With r2SCAN+rVV10, we obtain for the etch step (*N)2SiF2 + HF(g) + H2O(g) → (*N)SiF3 + *NH + H2O(g) (HF breaking the Si-N back bond, with H2O as the proton's relay; once the site has reacted with 1 HF) on amorphous Si3N4 with NH2 and NH surface densities of 4.3 and 4.3 nm⁻² (at the Si that starts bonded to F at 1.59, F at 1.60, N at 1.71 and N at 1.73 Å, whose 1.71 Å bond breaks, 1.16 nm² cell) (remark: this method missed its lab check on barriers; its edge-sharing tetrahedra may be unusually reactive; one patch of a glass that a learned potential made; one site of one small amorphous model; the surface is metastable, as it has a lower form) a ΔE‡ measured from the separated reactants of 0.03 eV and an energy barrier for the back reaction from the adsorbed product complex of 1.47 eV.
Calculations on an O atom (bonded to 3 Ga at 1.87 to 1.92 Å) (the higher in coupling of 2 such) in amorphous Ga-Zn oxide (Ga:Zn = 2:1) (defect-free, quenched sample 7) with r2SCAN meta-GGA (remark: such values missed their lab check; a learned potential made the glass) yield a ¹⁷O quadrupolar coupling constant C_Q of 5.93 MHz and a quadrupolar asymmetry of 0.27.
Calculations on wurtzite GaN co-doped with Mg (8.33% of cation sites) and Hf (8.33% of cation sites) ((0001) film at -2% biaxial strain, one quasi-random Ga40Mg4Hf4N48 cell, lowest unconstrained path found for polarization reversal in 48 formula units) with r2SCAN meta-GGA (remark: not checked against measurements) yield a ferroelectric switching barrier of 107.0 meV per formula unit.
With r2SCAN+rVV10, we obtain for the reaction Si-H* + SiH2(NMe2)2 → Si-SiH2(NMe2)* + HNMe2 (ligand exchange on a hydrogen-ended surface) on H:Si(100)-2×1 with both atoms of every dimer singly terminated (1.18 nm² cell) (remark: so low a frequency is only rough) a TS imaginary frequency (lower bound) of 36 cm⁻¹.
With optB88-vdW//rev-vdW-DF2, we obtain for the loss of one F atom from adsorbed SiCl2F to the Co/Si-terminated CoSi2(110) surface, leaving SiCl2* and F* (remark: the same calculation in rev-vdW-DF2 missed its lab check) an energy barrier for the surface reaction from the adsorbed initial state of 0.46 eV.
Calculations on the reaction Mo(C6H6)(CO)3* + O* → Mo(CO)3* + cyclo[CH(O)CHCHCHCHCH]* on Mo(110) precovered with 9.1 O per nm² (1.75 nm² cell) with harmonic transition-state theory on r2SCAN+rVV10//rev-vdW-DF2 (remark: the same calculation in rev-vdW-DF2 missed its lab check on clean surfaces' barriers; the path's real top is probably higher; only an estimate, as no saddle converged; may be too fast, as any rise to the separated fragments isn't counted) yield a log10 of the forward rate coefficient in s⁻¹ per surface site at 200 °C, for unit coverages of the reactants of -34.1, a log10 of the forward rate coefficient in s⁻¹ per surface site at 300 °C, for unit coverages of the reactants of -25.9 and a log10 of the forward rate coefficient in s⁻¹ per surface site at 400 °C, for unit coverages of the reactants of -20.1.
With r2SCAN+rVV10, we obtain for a Si atom (bonded to 4 O) of intact adsorbed Si(OMe)4 on clean Cu(111) surface (coverage 1.14 per nm²) a smallest bonded Si–O distance of 1.62 Å, a maximum Si–O bond length of 1.64 Å and a height h above the top non-H atom of the adsorbate-free slab of 3.3 Å.
Calculations on Ge on Al's site next to Mg on Al's site in wurtzite AlN [P63mc] (charge -1, spin 1/2, about C1 symmetry, nucleus: N with 3 Al at 1.86 to 1.88 Å and 1 Ge at 1.99 Å, 1.99 Å from the atom with the most spin) with HSE06 hybrid DFT (remark: this charge is never the stable one) yield a p-projected spin magnetization within the atom's PAW sphere of 0.086 electrons.
Calculations on Y migration by the vacancy mechanism in Ru2Al3 [I4/mmm] (on Al's site, paired with a vacancy of Al) with RPBE on r2SCAN geometries (remark: not checked against measurements; an upper bound; activation energies built on it missed their lab check) yield an in-plane migration barrier, (001) plane of 1.58 eV, an upper limit on the migration energy for diffusion in all three dimensions of 3.54 eV and a maximum saddle-point energy of the dopant-moving jumps, with the lowest dopant–vacancy pair as zero of 0.32 eV.
Calculations on Re migration by the vacancy mechanism in NbC [Fm-3m] (on Nb's site, paired with a vacancy of Nb) with r2SCAN meta-GGA yield a Q_Bader(Re), lowest-energy state of 1.30 e, a magnetic moment of Re in the lowest-energy state of 0 μB, a ΔV_rel (ground state) of -5.6 Å³ and a shortest Re-C distance in the lowest-energy state of 2.03 Å.
Calculations on the band of the Si-O stretch of O bonded to three Hf and Si (mixed with the bend of OH bonded to two Hf; 2 modes per cell) at the reacting site after the step O-H* + Si2Cl6 → O-Si(SiCl3)Cl2* + HCl (SiCl3 = trichlorosilyl) on hydroxylated (-111) face of monoclinic-phase HfO2 with singly coordinated OH at 2.3 nm⁻² and bridging OH at 2.3 nm⁻² (1.3 nm² cell) with r2SCAN+rVV10 (remark: the product may have lower forms) yield a bond length averaged over the stretching bonds of 1.761 Å, a Cartesian interatomic force constant along the bond of 8.9 eV/Å² and a portion of the band attributable to the stated motion of 28 %.
With HSE06 ΔSCF on r2SCAN geometries, we obtain for an O atom (neighbours Zn at 1.90 Å (which has 4 O), Zn at 1.97 Å (4 O), In at 2.11 Å (6 O)) in amorphous phase of In-Ga-Zn-O with 1:3:6 cation stoichiometry (defect-free, quenched sample 8) (remark: not checked against measurements; a learned potential made the glass) an O 1s binding energy relative to the average for oxygen in the defect-free film of -1.07 eV.
Calculations on a 5-atom In cluster on the bare RuO2(110) surface (unreacted with the surface) with DFT (PBEsol) (remark: the same calculation in r2SCAN+rVV10 missed its lab check; the slab's magnetism may be an artefact) yield an energy of the heaped or upright form relative to the flat-lying form of 0.59 eV.
Calculations on an unsupported (001) nanosheet of 6 cation layers taken from the Pbcn polymorph of GeO2 (isostructural with α-PbO2) (indexed on a 4.3 × 5.3 × 4.8 Å cell, 2×1 cell, with 5 H2O taken up on each face per 46 Å² cell) with PBEsol on r2SCAN+rVV10 geometries (remark: not checked against measurements) yield an energy relative to bulk rutile (P42/mnm) and isolated H2O at 0 K of -107.9 meV per cation and an excess energy of the underlying bulk polymorph over bulk rutile (P42/mnm) of 98.0 meV per cation.
With r2SCAN-D4/SMD//B3LYP-D4, we obtain for cleavage of the Ge–O bond of GeF3–OSi(OH)3, a molecular model of germanium silicate, by H2O2 in aqueous solution with retention of the O–O linkage (3 further explicit waters, etchant at 1 mol/L, an alternative to the lowest path found, associative path) (remark: this method missed its lab check; rough, as a constrained structure stands in for a saddle) a ΔG‡ at 25 °C (maximum rise in G from the reactants or any prior minimum) of 40.9 kJ mol⁻¹.
Calculations on gaseous CoCl2(NCMe) (name: (acetonitrile)dichlorocobalt) with CCSD(T)//ωB97X-D3(BJ) (remark: not checked against measurements; the ion may have a lower form) yield an adiabatic electron affinity (anion is a weakly bound complex of fragments) of 2.01 eV.
With DD-PBE0 + transition-state theory with r2SCAN prefactors, we obtain for H interstitial in an amorphous Sn-Zn mixed oxide (Sn:Zn = 1:1 by moles of metal) (mean over samples) (remark: a learned potential made the glass; the activation energy is too high, to judge by measurements on In-Ga-Zn oxides) a trap-limited defect diffusivity at 100 °C as log10(D in cm²/s), EF at the CBM, trapping in charge state -1 of -17.8, a trap-limited defect diffusivity at 200 °C as log10(D in cm²/s), EF at the CBM, trapping in charge state -1 of -14.3, a trap-limited defect diffusivity at 300 °C as log10(D in cm²/s), EF at the CBM, trapping in charge state -1 of -12.1 and a trap-limited defect diffusivity at 400 °C as log10(D in cm²/s), EF at the CBM, trapping in charge state -1 of -10.6.
Calculations on the molybdenum vacancy on Si-terminated C11b MoSi2(112) (top atoms shifted to the lowest form found in the cut's own cell) with DFT (PBEsol) (remark: the same calculation in r2SCAN missed its lab check on pure metals' adatoms; its lowest form is Si vacancy plus Mo vacancy plus Si adatom; a lower path may exist; a lower form of the defect may exist; may depend on the cell's size; this form of the face wouldn't be stable in equilibrium) yield an energy barrier to migration at right angles to [11-1] of 4.19 eV and an E‡ for migration at right angles to [11-1], relative to the unreconstructed defect configuration of 3.83 eV.
With ωB97M-V/SMD//B3LYP-D4 with 12 explicit outer waters, we obtain for ligand substitution in aqueous medium ([NbO(OH)3(H2O)2] + C10H16N2O8 ⇄ [NbO(C10H13N2O8)(H2O)] + 4 H2O) (ligand, in any protonation state: ethylenediaminetetraacetate) (remark: not checked against measurements, and ωB97M-V/SMD's mean absolute error on binding constants is 2.5 log units) a log Keq at 25 °C of 9.7 and a standard reaction free energy ΔG° at 25 °C of -55.3 kJ mol⁻¹.
With PBE0-D3(BJ)//ωB97X-D3(BJ), we obtain for the reactant adduct in the vapor-phase ligand-exchange step ZrH3Cl + BH3 → ZrH4 + BH2Cl (singlet) (remark: not checked against measurements) a ΔH_298 with respect to the isolated reactants of -262.0 kJ mol⁻¹.
Calculations on anatase-phase TiO2 (space group I41/amd) with 3.12% of the O atoms replaced by Cl (1.8×10²¹ cm⁻³) (periodic array of neutral dopants, at the undoped r2SCAN lattice, site symmetry m, no spin-orbit coupling) with TASK on r2SCAN geometries (remark: the same calculation in HSE06 missed its lab check) yield a m*e,opt of 1.35 m_0 and a Drude plasma frequency of 1.37 eV.
With HSE06 hybrid DFT, we obtain for H interstitial near the interface of SiO2 on both c-plane faces of 4H-SiC (model no. 3) (5.0 Å into the amorphous SiO2 from interface 1, the Si face, (0001), of 4H-SiC against SiO2, bonded to 1 O at charge +1, bonded to 1 Si at charge -1) (remark: one site in one model; this method missed its lab check) a defect level (+1/-1) above EV of 4H-SiC of 2.06 eV, an EC − ε(+1/-1) of 4H-SiC of 1.07 eV, a +1/-1 trap level above the valence band edge of amorphous SiO2 of 4.73 eV and an EC − Et (+1/-1, a-SiO2) of 2.74 eV.
With r2SCAN on HSE06 geometries, we obtain for a vacancy–H defect pair (V_Al–H_i) in theta-Al2O3 [No. 12] (charge -1, spin 1/2, on the Al site with 4 O at a mean 1.77 Å, about Cs symmetry, nucleus: Al with 4 O at 1.73 to 1.79 Å, 3.19 Å from the atom with the most spin) a Voronoi atomic spin population ρ of -0.001 electrons.
With TASK, we obtain for N replacing O, with added H, close to the interface of the a-SiO2/a-InGaZnO4 heterostructure, model no. 2 (1.8 Å into the amorphous SiO2 from interface 1) (remark: one site in one model; a metastable level in HSE06; the passivant doesn't stay bonded at the defect; includes a wider rearrangement of the stack; an unsure charge correction; its depth differs with its charge; the same calculation in HSE06 missed its lab check) a +4/+3 trap level above the valence band edge of amorphous InGaZnO4 of 0.24 eV.
Calculations on substitutional Cl on the O site in amorphous In-Zn-O (In:Zn = 5:1) (mean over sites) with HSE06 hybrid DFT (remark: a learned potential made the glass; not checked against measurements; the sites that gave a value needn't be typical; some of the neutral vacancies are shallow in r2SCAN, and may ionise in a larger cell) yield a Fermi level, counted upwards from the conduction band minimum, at which the ion takes two electrons and parts into a neutral O vacancy and a distant ion (charge +1) of 1.20 eV.
Calculations on Zn2SnO4 (P4122) with Sb at 1.5×10²¹ cm⁻³ on 12.5% of Sn sites (periodic array of neutral dopants, at the undoped r2SCAN lattice, no spin-orbit coupling) with TASK on r2SCAN geometries (remark: not checked against measurements; the Fermi level is uncertain) yield an EF relative to the CB edge of 1.245 eV.
With DD-PBE0 on HSE06 geometries, we obtain for vanadium replacing Zr in monoclinic ZrO2 [No. 14] (charge -1, spin 1, about C1 symmetry, nucleus: V with 7 O at 2.02 to 2.33 Å, part of the defect and with the most spin) (remark: transition-metal guests' couplings missed their lab check; the orbital term is left out, and may be large) an A_iso(⁵¹V) of -139 MHz and a b(⁵¹V) (A∥ = a + 2b) of 22.4 MHz.
With RPBE//rev-vdW-DF2, we obtain for the bimolecular surface reaction of WF6 and AlH2 adsorbates to WF5 and AlH2F adsorbates on the (110) face of tungsten (remark: this method puts whole depositions too far uphill; an adsorbed state has a lower form, perhaps behind a barrier) a ΔrE for separately adsorbed species of -2.64 eV.
With r2SCAN+rVV10 on rev-vdW-DF2 geometries, we obtain for an ordered monolayer of the phosphonic acid C2H7O3P (R-PO(OH)2 → RPO3H* + ½ H2, R = ethyl) on bare Rh(111) surface (4.02 molecules per nm², 1 per cell) (remark: this kind of calculation missed its lab check; such changes were mostly too negative) a Φ_coated − Φ_uncoated of -1.53 eV.
With PBE0-D3(BJ)/SMD//B3LYP-D4, we obtain for the aqueous cleavage of the Si-O bond of SiF3-OZr(OH)3 (a cluster model of a silicate of Zr) by OH⁻ (3 further explicit waters, etchant at 1 mol/L, an alternative to the lowest path found, associative path) (remark: this method missed its lab check; the metal has fewer neighbors than in many solids, so may react far more easily than its film; the metal may hold too few waters; forms with a further bridge, which can be much lower, were left out) a ΔG‡ at 25 °C (maximum rise in G from the reactants or any prior minimum) of 61.9 kJ mol⁻¹.
Calculations on Pd diffusing by the vacancy mechanism in IrAl [No. 221] (on Ir's site, paired with a vacancy of Ir) with PBEsol on r2SCAN geometries (remark: not checked against measurements) yield a binding energy of the solute–vacancy pair (positive values mean binding) of -0.06 eV.
With r2SCAN on r2SCAN+rVV10 geometries, we obtain for a C atom (in CH3; bonded to 3 H, and to C of the surface) of reacted AlMe3 (split into C2H6Al (on O) and C2H6 (with CH3 from the slab, with no bond to the surface)) on α-cristobalite SiO2(101) with 4.9 OCH3 per nm² (coverage 0.61 per nm²) (remark: other products may be lower) a ground-state q_Bader(C) of -0.03 e, a net Bader charge of the core-ionized carbon atom, core-hole charge included of -1.12 e and an adsorbate's uptake of Bader electrons in response to core ionisation (overstates the charge transfer) of 0.63.